* SiBrCl* dissociation to SiCl* + Br* over the hexagonal MoSi2(10-11) surface with Si termination: optB88-vdW//rev-vdW-DF2 (remark: the same calculation in rev-vdW-DF2 missed its lab check; the surface itself rearranges) forward barrier E_a,fwd, referenced to the adsorbed reactant 0.37 eV
* bond scission of adsorbed CFC(O)O that gives CC(O)O* and F* on ruthenium (0001): RPBE//rev-vdW-DF2 forward barrier E_a,fwd, referenced to the adsorbed reactant 0.34 eV
* the reaction CH3CH* → CH3* + CH* on Si-terminated HfSi(210) (axes b < c < a): r²SCAN+rVV10//rev-vdW-DF2 (remark: the same calculation in rev-vdW-DF2 missed its lab check) forward barrier E_a,fwd, referenced to the adsorbed reactant 1.64 eV
* elementary step cyclo[CH(SiI3)CHCHCHCH]* → c-C5H5* + SiI3* on the nickel-terminated δ-Ni2Si(100) surface (cell with b < a < c): RPBE//rev-vdW-DF2 forward barrier E_a,fwd, referenced to the adsorbed reactant 0.53 eV, transition-state energy referenced to the vapor-phase reactant -0.10 eV
* surface reaction CH3NH2_ads → CH3_ads + NH2_ads at the Al/Ir-terminated (110) surface of IrAl: RPBE//rev-vdW-DF2 forward barrier E_a,fwd, referenced to the adsorbed reactant 2.15 eV, transition-state energy referenced to the vapor-phase reactant 1.64 eV
* bond scission of adsorbed WOBr that gives WO* and Br* on tungsten (110): r²SCAN+rVV10//rev-vdW-DF2 (remark: the same calculation in rev-vdW-DF2 missed its lab check) forward barrier E_a,fwd, referenced to the adsorbed reactant 0.58 eV
* the reaction (Cp)* → cyclo[CCHCHCHCH]* + H* on Al/Rh-terminated RhAl(110): rev-vdW-DF2 (remark: this method missed its lab check) forward barrier E_a,fwd, referenced to the adsorbed reactant 0.97 eV
* the reaction HCHO* → CH2* + O* on Al/Sc-terminated Al3Sc(111): RPBE//rev-vdW-DF2 forward barrier E_a,fwd, referenced to the adsorbed reactant 0.73 eV, transition-state energy referenced to the vapor-phase reactant -0.70 eV
* acetylacetonate-loss step Al(C5H7O2)Cl2* → AlCl2* + C5H7O2* on NiAl(110) (mixed Al/Ni termination), acac: acetylacetonate: RPBE//rev-vdW-DF2 (remark: the reactant is unbound in this method, so this means little) forward barrier E_a,fwd, referenced to the adsorbed reactant 0.91 eV
* reaction Al(N(CH3)2)(CH3)* → Al(CH3)* + N(CH3)2* on Mo(321): r²SCAN+rVV10//rev-vdW-DF2 (remark: the same calculation in rev-vdW-DF2 missed its lab check) forward barrier E_a,fwd, referenced to the adsorbed reactant 0.14 eV
* SiH2 transfer from adsorbed cyclo[CH(SiH2)CHCHCHCH] to the Si-terminated PtSi(011) surface (indexed with b < a < c) to leave adsorbed Cp: rev-vdW-DF2 (remark: this method missed its lab check; a much lower path may exist) forward barrier E_a,fwd, referenced to the adsorbed reactant 1.19 eV
* the reaction Mo(NH)I2* → Mo(NH)I* + I* on Mo/N-terminated β-Mo2N(001): RPBE//rev-vdW-DF2 (remark: the program warned about an electronic state) forward barrier E_a,fwd, referenced to the adsorbed reactant 0.07 eV
* elementary step AlH(CH3)* + * → AlH* + CH3* on Al-terminated Al3Ti(110): optB88-vdW//rev-vdW-DF2 (remark: the same calculation in rev-vdW-DF2 missed its lab check; the saddle is mainly another motion than the bond's breaking) forward barrier E_a,fwd, referenced to the adsorbed reactant 0.56 eV
* the reaction Al(CH3)Cl* → AlCl* + CH3* on Cu(111): optB88-vdW//rev-vdW-DF2 (remark: the same calculation in rev-vdW-DF2 missed its lab check) forward barrier E_a,fwd, referenced to the adsorbed reactant 0.84 eV
* the reaction Rh(cyclo[CH2CH2CHCHCH2CHCHCH])(Cp)* → Rh(Cp)* + cyclo[CH2CH2CHCHCH2CHCHCH]* on Rh(111): rev-vdW-DF2 (remark: this method missed its lab check; a bond is so stretched that an adsorbate may be little more than its pieces; close to its periodic image, so may depend on the cell's size; DFT didn't follow the whole path; the saddle is mainly another motion than the bond's breaking) forward barrier E_a,fwd, referenced to the adsorbed reactant 0.95 eV
* the reaction CH3CHCHC* → CH3CCHC* + H* on Co(0001): rev-vdW-DF2 (remark: this method missed its lab check) forward barrier E_a,fwd, referenced to the adsorbed reactant 0.43 eV
* bond scission of adsorbed CH3CH2I that gives C2H5* and I* on iridium (111): optB88-vdW//rev-vdW-DF2 (remark: the same calculation in rev-vdW-DF2 missed its lab check; further bonds break past the saddle) forward barrier E_a,fwd, referenced to the adsorbed reactant 0.23 eV, transition-state energy referenced to the vapor-phase reactant -0.90 eV
* reaction SiOC(CH3)(CHC(CH3)(O))* → acac* + Si* on Si-terminated IrSi(011) (axes b < a < c), acac: acetylacetonate: rev-vdW-DF2 (remark: this method missed its lab check) forward barrier E_a,fwd, referenced to the adsorbed reactant 1.02 eV
* *SiH2Br2 → *SiH2Br + *Br on NbSi2(10-12) (Si-terminated): optB88-vdW//rev-vdW-DF2 (remark: the same calculation in rev-vdW-DF2 missed its lab check; it probably has a faster way to split) forward barrier E_a,fwd, referenced to the adsorbed reactant 0.17 eV, transition-state energy referenced to the vapor-phase reactant -0.73 eV
* the reaction CH2C(CH2)NCH* → CH2C(CH2)N* + CH* on Si-terminated CoSi2(111): rev-vdW-DF2 (remark: this method missed its lab check) forward barrier E_a,fwd, referenced to the adsorbed reactant 0.86 eV
* reaction Ti(cyclo[CCHCHCHCHCH])* → Ti* + cyclo[CCHCHCHCHCH]* on Si-terminated C54-TiSi2(111): rev-vdW-DF2 (remark: this method missed its lab check; only an estimate, as no saddle converged) forward barrier E_a,fwd, referenced to the adsorbed reactant 1.08 eV
* the reaction HCO* → CH* + O* on Al-terminated RuAl(100): rev-vdW-DF2 (remark: this method missed its lab check) forward barrier E_a,fwd, referenced to the adsorbed reactant 0.47 eV
* reaction cyclo[CCHCHCHCH]* → cyclo[CCHCCHCH]* + H* on N-terminated ε-TaN(10-11): optB88-vdW//rev-vdW-DF2 (remark: the same calculation in rev-vdW-DF2 missed its lab check) forward barrier E_a,fwd, referenced to the adsorbed reactant 1.80 eV
* *Si2H6 → *SiH3SiH2 + *H on TaSi2(10-12) (Si-terminated): optB88-vdW//rev-vdW-DF2 (remark: the same calculation in rev-vdW-DF2 missed its lab check; an adsorbate has partly split; it probably has a faster way to split; the saddle is mainly another motion than the bond's breaking; further bonds break past the saddle) forward barrier E_a,fwd, referenced to the adsorbed reactant 0.18 eV
* the reaction RuCp2* → Ru(cyclo[CCHCHCHCH])(Cp)* + H* on Ru/Si-terminated CsCl-type RuSi(110): rev-vdW-DF2 (remark: this method missed its lab check; the barrier may be too low, as DFT didn't follow the whole path) forward barrier E_a,fwd, referenced to the adsorbed reactant 0.32 eV, transition-state energy referenced to the vapor-phase reactant -0.28 eV
* WF2* → WF* + F* on the Si-terminated tetragonal WSi2(112) surface: optB88-vdW//rev-vdW-DF2 (remark: the same calculation in rev-vdW-DF2 missed its lab check) forward barrier E_a,fwd, referenced to the adsorbed reactant 0.04 eV
* the reaction CH3CC* → CH2CC* + H* on Al/Co-terminated CoAl(110): r²SCAN+rVV10//rev-vdW-DF2 (remark: the same calculation in rev-vdW-DF2 missed its lab check; the slab's lower magnetic state isn't used) forward barrier E_a,fwd, referenced to the adsorbed reactant 1.00 eV
* the reaction HCN* → CN* + H* on Si-terminated NiSi2(111): rev-vdW-DF2 (remark: this method missed its lab check) forward barrier E_a,fwd, referenced to the adsorbed reactant 0.82 eV, transition-state energy referenced to the vapor-phase reactant -0.02 eV
* Ti(NH2)F(ads) → Ti(NH)F(ads) + H(ads) on TiN(100) with mixed N/Ti termination: optB88-vdW//rev-vdW-DF2 (remark: the same calculation in rev-vdW-DF2 missed its lab check; the barrier may be too low, as DFT didn't follow the whole path) forward barrier E_a,fwd, referenced to the adsorbed reactant 0.85 eV